Compound & System & Functional & Remark & Kinetic isotope effect on the reverse rate, hydrogen over deuterium (at 125 °C) & Kinetic isotope effect on the reverse rate, hydrogen over deuterium (at 400 °C) \\
\hline
•As(Ga2As) dangling bond near the Al$_2$O$_3$/GaAs(001) interface with As termination & 1.6 Å into the GaAs from interface 2, the lower As-terminated (001) face of GaAs against Al2O3, total charge 0, reaction: As• + NH3 → As-NH2 + H & r2SCAN + harmonic transition-state theory & one path at one site in one model; the released atom ends up bonded, not free; an end point may not be fully relaxed; the bonds that change differ from those named; more than one step, with one saddle converged; only H's modes are counted; no tunnelling; not checked against measurements & 2.2 & 1.8 \\
a Ge dangling bond (backed by two Si and one Ge) near the interface of SiO2 on relaxed Si0.5Ge0.5(001) & 0.5 Å into the Si0.5Ge0.5 from interface 2, total charge 0, reaction: Ge-H + NH3 → Ge-NH2 + H2 & r2SCAN + harmonic transition-state theory & one path at one site in one model; an end point may not be fully relaxed; only H's modes are counted; no tunnelling; not checked against measurements & 2.3 & 2.0 \\
SiO2 on Si(001) (model 2) & Si dangling bond (backed by three Si, a model of the Pb1 centre) near the interface, 1.1 Å into the Si from interface 2, total charge 0, reaction: Si• + HF → Si-F + H & r2SCAN + harmonic transition-state theory & one path at one site in one model; the released atom ends up bonded, not free; an end point may not be fully relaxed; the products have a lower arrangement; only H's modes are counted; no tunnelling; not checked against measurements & 2.2 & 1.7 \\
O vacancy in the interfacial region between Al$_2$O$_3$ and the In-terminated InP(001) substrate & 1.1 Å into the amorphous Al2O3 from interface 1, the upper cation-terminated (001) face of InP against Al2O3, total charge +1, reaction: H in the O vacancy → the vacancy + H on a nearby anion & r2SCAN + harmonic transition-state theory & one path at one site in one model; the end is hardly a minimum; the products have a lower arrangement; the end differs between HSE06 and r2SCAN; only H's modes are counted, with one too many at the saddle; no tunnelling; not checked against measurements & 1.0 & 1.0 \\
SiO$_2$ on Si$_{0.75}$Ge$_{0.25}$(001) coherently strained to Si & Si dangling bond (backed by two Si and one Ge, a model of the Pb1 centre) near the interface, 1.0 Å into the Si0.75Ge0.25 from interface 1, total charge 0, reaction: Si• + H2S → Si-SH + H & r2SCAN + harmonic transition-state theory & one path at one site in one model; an end point may not be fully relaxed; the end is hardly a minimum; only H's modes are counted; no tunnelling; not checked against measurements & 1.4 & 1.4 \\
near-interfacial V_O in a stack of nitrided SiO$_2$ on the polar basal planes of 4H-SiC & 2.3 Å into the amorphous SiO2 from interface 1, the Si face, (0001), of 4H-SiC against nitrided SiO2, total charge +1, reaction: Si-H-Si → Si-Si + H on a nearby anion & r2SCAN + harmonic transition-state theory & one path at one site in one model; a higher saddle may be missing; the products have a lower arrangement; only H's modes are counted; no tunnelling; not checked against measurements & 3.2 & 2.1 \\
Si dangling bond (Si₂Ge back-bonds) near the interface of HfO$_2$/SiO$_2$ with Si$_{0.5}$Ge$_{0.5}$(001) strained to the Si lattice & 0.5 Å into the Si0.5Ge0.5 from interface 1, the upper (001) face of Si0.5Ge0.5 against SiO2, total charge +1, reaction: Si-H → bare Si + H in a nearby bond & r2SCAN + harmonic transition-state theory & one path at one site in one model; the products have a lower arrangement; a carrier stays in the bands, so the reacting atoms have another charge; only H's modes are counted; no tunnelling; the same calculation in HSE06 missed its lab check & 2.0 & 1.6 \\
Ge dangling bond back-bonded to three Ge atoms near the GeO$_2$/Ge(001) interface & 0.9 Å into the Ge from interface 1, total charge 0, reaction: Ge• + H2O → Ge-OH + H & r2SCAN + harmonic transition-state theory & one path at one site in one model; the bonds that change differ from those named; the released atom ends up bonded, not free; may include a change elsewhere in the stack; only H's modes are counted; no tunnelling; not checked against measurements & 2.7 & 1.9 \\
threefold-coordinated Si atom bonded to two Si and one O, close to the HfSiO$_4$/Si(001) interface & 0.7 Å into the Si from interface 1, the upper (001) face of Si against HfSiO4, total charge 0, reaction: among the atoms of Si• + HCl, a step that breaks O-Hf and O-H and forms Si-H and Si-Cl & r2SCAN + harmonic transition-state theory & one path at one site in one model; a more direct path may be much lower; only H's modes are counted; no tunnelling; not checked against measurements & 2.2 & 1.7 \\
a Si dangling bond (backed by three Si) near the interface of Al2O3 on Si(001) & 0.9 Å into the Si from interface 1, the upper (001) face of Si against Al2O3, total charge 0, reaction: Si-H + NH3 → Si-NH2 + H2 & r2SCAN + harmonic transition-state theory & one path at one site in one model; an end point may not be fully relaxed; more than one step, with one saddle converged; only H's modes are counted; no tunnelling; not checked against measurements & 2.2 & 2.1 \\